Crystal & Space group & Case & Theory & Remark & Isotropic ¹⁷⁷Hf hyperfine coupling a [MHz] & Axial ¹⁷⁷Hf hyperfine coupling b (A∥ = a + 2b) [MHz] \\
\hline
baddeleyite-type HfO$_2$ & - & nearest-neighbor Y$_\text{Hf}$–Y$_\text{Hf}$ pair, charge -1, spin 1/2, about C1 symmetry, nucleus: Hf with 7 O at 2.04 to 2.26 Å, 3.89 Å from the atom with the most spin & PBEsol on HSE06 geometries & a lower, rearranged state exists; the isotropic part lacks core polarization & -3.98 & -0.08 \\
ordered Hf$_{0.5}$Zr$_{0.5}$O$_2$ & #7 & nearest-neighbor W$_\text{Hf}$–Al$_\text{Hf}$ pair, polar orthorhombic phase, Hf and Zr in alternate (001) planes, charge -1, spin 1, about C1 symmetry, nucleus: Hf with 7 O at 2.05 to 2.26 Å, 3.54 Å from the atom with the most spin & r2SCAN on HSE06 geometries & hardly checked against measurements for such a metal; the isotropic part lacks core polarization & 3.47 & 0.23 \\